U3Si2 (P4/mbm) | r²SCAN | calculated density: 11.69 g/cm³ | E_coh: 5.42 eV per atom | electronic DOS g(E_F): 1.19 per eV per atom; vs expt.: density 12.2 g/cm³ (tetragonal, X-ray density)
(112)-oriented RuAcSi3 surface (I4mm) | r²SCAN | surface energy: 1.3 J/m^2
Pt4LaK (P63mc) | r²SCAN+rVV10 | calculated density: 13.60 g/cm³ | E_coh: 5.66 eV per atom | electronic DOS g(E_F): 0.296 per eV per atom
RuMgLiGe (F-43m) | r²SCAN | calculated density: 6.01 g/cm³ | E_coh: 3.60 eV per atom | electronic DOS g(E_F): 0.426 per eV per atom
ThZnTeO6 (P312) | r²SCAN+rVV10 | highest hole effective mass in any crystal direction: 4.22 m_0 | energy separation between the highest and second-highest valence bands at the VBM k-point: 0.11 eV | closest approach in energy of the next band to the lowest conduction band in the vicinity of the CBM: 1.86 eV | minimum splitting between the top two valence bands near the VBM: 0.00 eV
PbAl(OH)2F3 (P-1) | r²SCAN+rVV10 | E_f: -2.5 eV per atom
Pt3Y (R-3m) | r²SCAN | net spin moment: 0.0 μB/atom
Nb2CS2 (P3m1) | r²SCAN+rVV10 | net spin moment: 0.0 μB/atom